First-principles data

r2SCAN+rVV10 gives the etch step (*Si)2(*SiCl)SiCl + CF3(g) → (*Si)2SiCl(CF3) + *SiCl• (CF3• breaking the Si-Si dimer bond) on (2×1)-reconstructed Si(100) surface with each dimer atom capped by a single Cl (in-plane cell area of 1.18 nm²) a change Δp in the outward component of the cell's electric dipole moment from the starting surface to the activated complex of 0.08 e Å, a q<sub>Hirshfeld</sub>(reacting C, TS) of 0.24 e and a change Δp in the outward component of the cell's electric dipole moment from the starting surface to the final state with products adsorbed of -0.05 e Å.
r2SCAN+rVV10 gives the etch step (*O)3Si(OH) + HF(g) + H2O(g) → (*O)2SiF(OH) + *OH + H2O(g) (HF breaking the Si-O back bond, with H2O as the proton's relay) on amorphous SiO2 with 1.4 free OH per nm² (at the Si that starts bonded to O at 1.62, O at 1.64, O at 1.64 and O at 1.66 Å, whose 1.66 Å bond breaks, 1.45 nm² cell) (remark: one patch of a glass that a learned potential made; one site of one small amorphous model; the surface is metastable, as it has a lower form) an outward surface dipole change per cell from before to after the step, with any gas-phase product removed of 0.27 e Å.
r2SCAN+rVV10 predicts that the etch step *GaF + *NH + HF(g) + H2O(g) → *GaF-F + *NH-H + H2O(g) (HF splitting its H-F bond over GaF and NH, with H2O as the proton's relay) on GaN(10-10), with one F on each top Ga and one H on each top N (0.99 nm² cell) has an outward surface dipole change per cell from before to after the step, with any gas-phase product removed of -0.15 e Å.
r2SCAN+rVV10 predicts that the etch step (*Ge)(*Si)(*SiF)GeF + H(g) → (*Ge)(*SiF)GeHF + *Si• (H• breaking the Ge-Si back bond, from the Ge side) on dimerized Si<sub>0.5</sub>Ge<sub>0.5</sub>(100)-(2×1) with all dimer atoms singly capped by fluorine (at a site with one Ge that starts bonded to F at 1.75, Si at 2.40, Si at 2.47 and Ge at 2.44 Å, whose 2.40 Å bond breaks, 1.22 nm² cell) (remark: one random arrangement of the alloy) has a change Δp in the outward component of the cell's electric dipole moment from the starting surface to the final state with products adsorbed of 0.18 e Å.
r2SCAN+rVV10 gives the reaction O-H* + P(NMe2)3 → O-P(NMe2)2* + HNMe2 (first ligand exchange) on hydroxylated α-Al<sub>2</sub>O<sub>3</sub>(0001) slab carrying 15.3 bridging OH groups per square nanometre (simulation cell of area 1.37 nm²) a Δμ<sub>z</sub> per cell (z outward, surface after the step minus surface before, any gaseous product removed) of 0.01 e Å.
r2SCAN+rVV10 gives the reaction ZnEt2 → ZnEt* + Et* (dissociative adsorption) on single-layer hexagonal BN (simulation cell of area 1.35 nm²) a surface-normal dipole change per cell (outward positive), from the surface before the step to the adsorbed products of 0.31 e Å.
r2SCAN+rVV10 gives the etch step CH3Cl(g) → CH3 (on 1 As) + Cl (on 1 In) (CH3Cl breaking its C-Cl bond) on adsorbate-free InAs(110) (in-plane cell area of 1.57 nm²) a change Δp in the outward component of the cell's electric dipole moment from the starting surface to the activated complex of -0.02 e Å and a change Δp in the outward component of the cell's electric dipole moment from the starting surface to the final state with products adsorbed of -0.19 e Å.
r2SCAN+rVV10 predicts that the etch step (*Ge)(*GeH)2GeF + HCl(g) → (*GeH)2GeClF + *GeH (HCl breaking the Ge-Ge back bond) on Ge(110):H (1 H per top Ge) (in-plane cell area of 1.36 nm²) has a change Δp in the outward component of the cell's electric dipole moment from the starting surface to the activated complex of -0.03 e Å, a q<sub>Hirshfeld</sub>(reacting Cl, TS) of 0.05 e, a q<sub>Hirshfeld</sub>(reacting H, TS) of 0.04 e and a change Δp in the outward component of the cell's electric dipole moment from the starting surface to the final state with products adsorbed of -0.27 e Å.
r2SCAN+rVV10 gives the etch step HCl(g) → Cl (on 1 Zn) + H (on 1 S), with the surface's Zn-S parted (HCl splitting its H-Cl bond, starting over Zn and S) on bare zinc-blende ZnS(110) (1.22 nm² cell) a change Δp in the outward component of the cell's electric dipole moment from the starting surface to the activated complex of -0.19 e Å and a change Δp in the outward component of the cell's electric dipole moment from the starting surface to the final state with products adsorbed of -0.30 e Å.